PBEsol gives a Zn substitutional on Ga (Zn$_\text{Ga}$) in Au1 Ga1 La6 (C2/m) (1 out of 4) a density of states within about 0.4 eV of the Fermi level of 1.225 states/eV per atom.

PBEsol gives a neutral Cu vacancy (V$_\text{Cu}$) (next to 4 Al, 4 Cu and 4 Nb) in Al3 Cu3 Nb1 Ta1 (P4mm) (32 atoms/cell) a density of states within about 0.4 eV of the Fermi level of 0.551 states/eV per atom.

PBEsol predicts that Co1 Ir3 Ti4 (Cmmm) has a density of states within about 0.4 eV of the Fermi level of 0.940 states/eV per atom, a spin polarisation near the Fermi level of 5.45 %, a largest spin moment on one atom of 0.992 μB and an energy of mixing from TiIr and TiCo in the P4/mmm structure of 1.568 meV/atom.

PBEsol gives an O substitutional on N (O$_\text{N}$) (next to 6 Mo) in Al1 Mo1 N1 Ti1 (P$\bar{3}$m1) (1 out of 8) a density of states within about 0.4 eV of the Fermi level of 0.553 states/eV per atom.

rev-vdW-DF2 predicts that an Au substitutional on Cu (Au$_\text{Cu}$) in Cu2 Ga2 Mg1 Sc1 (P$\bar{3}$m1) (1 out of 12) has a density of states within about 0.4 eV of the Fermi level of 0.425 states/eV per atom.

r2SCAN predicts that a Co substitutional on Pt (Co$_\text{Pt}$) (next to 6 Ag and 6 Pt) in Ag2 Pt7 (P$\bar{3}$1m) (1 out of 21) has a density of states within about 0.4 eV of the Fermi level of 0.923 states/eV per atom, a spin polarisation near the Fermi level of -2.98 % and a largest spin moment on one atom of 2.383 μB.

r2SCAN+rVV10+SOC predicts that a Sr substitutional on K (Sr$_\text{K}$) in K1 La1 O6 Ta2 (Fm$\bar{3}$m) (1 out of 4) has a density of states within about 0.4 eV of the Fermi level of 0.289 states/eV per atom.

r2SCAN+SOC predicts that an Ir substitutional on Co (Ir$_\text{Co}$) (site 2 of 3) in Al5 Co3 Ni4 Ti2 (P4mm) (with 8.33% iridium) has a density of states within about 0.4 eV of the Fermi level of 0.647 states/eV per atom.